Calculated properties

Calculations on an In atom (neighbours O at 2.07, 2.13, 2.14, 2.24 and 2.27 Å; nearest metal Ga at 3.02 Å; 7.21 Å from the defect) at an O vacancy holding one H (charge 0; as H on metal; the missing O was bonded to 1 In and 2 Ga; nearest metals Ga at 1.7 Å, In at 2.3 Å, Ga at 2.5 Å, Ga at 3.5 Å and Zn at 3.6 Å) in low-density non-crystalline InGaZnO4 (mass density 5.53 g/cm³) with DFT-r2SCAN (remark: not checked against measurements; a learned potential made the glass; it may ionize in a larger cell; this method's Ga and In couplings were 30 to 70% too small in two measured radicals; the isotropic part lacks core polarization; this form is never the stable one in HSE06) yield an isotropic hyperfine constant A_iso of ¹¹⁵In of 169 MHz, a weakest principal hyperfine coupling to the indium-115 nucleus of 167 MHz, a ¹¹⁵In hyperfine interaction along the principal axis of second-strongest coupling of 168 MHz and a largest-magnitude principal value of the ¹¹⁵In hyperfine tensor of 171 MHz.